- Ni6SnSb (Pmmn): DFT-r2SCAN shear modulus G 72 GPa, elastic modulus 190 GPa
- cubic CeHfO4 (No. 227): DFT-r2SCAN shear modulus G 97 GPa, elastic modulus 254 GPa
- monoclinic As2MoNbS4 (No. 14): DFT-r2SCAN shear modulus G 24 GPa, elastic modulus 58 GPa
- YSbO3 (R-3): r2SCAN+rVV10 shear modulus G 23 GPa, elastic modulus 56 GPa
- hexagonal AlNbPt (No. 194): DFT-r2SCAN shear modulus G 58 GPa, elastic modulus 158 GPa
- Cu3In5As2Se6 (I-43m): r2SCAN+rVV10 shear modulus G 24 GPa, elastic modulus 64 GPa
- monoclinic Al3CaN5Si (No. 4): DFT-r2SCAN shear modulus G 106 GPa, elastic modulus 268 GPa
- orthorhombic InSbTe2Zn2 (No. 44): r2SCAN+rVV10 shear modulus G 23 GPa, elastic modulus 60 GPa